Calculated properties

Formula  Space group  System  Functional  Remark  Result
Mg3Y3CuZn2  P-62m  (10-10)-oriented surface, 12.8 Å film  GGA-PBEsol  -  theoretical band gap 0.00 eV
ordered MoSe1.6Te0.4  -  atomically thin sheet  LDA  -  theoretical widest gap near the Fermi level 1.358 eV; theoretical gap between filled and empty levels 1.358 eV
FeCo4Ni4  I4/mmm  (001)-oriented surface, 3.5 Å film  r²SCAN+rVV10  doubtful: it includes the strain energy of another functional's geometry  surface energy 2.72 J/m²
InGa2N2As  P3m1  neutral Ga vacancy (next to 4 As), 48-atom cell  r²SCAN  doubtful  net spin moment of the cell 0.333 μB; largest spin moment on one atom 0.051 μB